Simulation summary

Within PBEsol, RuO2 (ruthenium dioxide) (P42/mnm) is found to have a ΔHf of -1.11 eV per atom. In experiments on it, the formation enthalpy is -305 kJ/mol.

Nd2Cu2Tl (P4/mbm) (without spin polarization) was studied in r2SCAN, where its ΔHf equals -0.31 eV per atom.

Sc5Ru (Cmmm) was studied in r2SCAN, where its ΔHf equals -0.09 eV per atom.

Within PBEsol, WMn2B4 (Immm) is found to have a ΔHf of -0.45 eV per atom.

CsI2F (P4/mmm) was studied in r2SCAN+rVV10, where its ΔHf equals -1.48 eV per atom.

Within r2SCAN, Sc2Sn5 (Pmmn) is found to have a ΔHf of -0.39 eV per atom.

Within r2SCAN, La3TlO (Pm-3m) is found to have a ΔHf of -1.54 eV per atom.

Within r2SCAN, La3Cu2Ge4 (P-62m) is found to have a ΔHf of -0.80 eV per atom.

olivine-type Mg2SiSe4 was studied in HSE06, where its ΔHf equals -1.05 eV per atom.

Ba3GeO5 (I4/mcm) was studied in r2SCAN0, where its ΔHf equals -2.75 eV per atom.

Cu2MnSn (Fm-3m) was studied in r2SCAN, where its ΔHf equals 0.01 eV per atom.

Pr2Cu2Ge3 (Cmcm) was studied in r2SCAN, where its ΔHf equals -0.67 eV per atom.

FeAl5 (I4/mcm) was studied in r2SCAN, where its ΔHf equals -0.10 eV per atom.

EuRu2As2 (I4/mmm) was studied in r2SCAN, where its ΔHf equals -0.79 eV per atom.

Within r2SCAN, BiMoO4 (Pnna) is found to have a ΔHf of -1.78 eV per atom.

Within r2SCAN+rVV10, gray arsenic (R-3m) is found to have a ΔHf of 0.00 eV per atom. Measurements on As (γ, yellow, cubic) find a formation enthalpy of 3.5 kcal/mol (298 K).